[hybrid DFT (HSE06)] Cu3AgZn2Si2Te8 (space group C2, No. 5): energy of formation = -0.29 eV/atom
[hybrid DFT (HSE06)] corundum-type V2O3 (space group R-3c) (remark: doubtful: it includes the strain energy of another functional's geometry): energy of formation = -2.81 eV/atom; vs expt.: formation enthalpy -1228 kJ/mol (298 K)